Task: estimate the Tersoff (force field) result for BC8 Ge.
Answer: total energy with respect to the P63/mmc structure 262.9 meV/atom

Task: estimate the PBEsol result for TaNbP2 (Imm2) (+0.5% uniaxial strain along [010]).
Answer: longest P bond length in the first coordination shell 2.525 Å and mean lateral strain ε_lat -0.165 %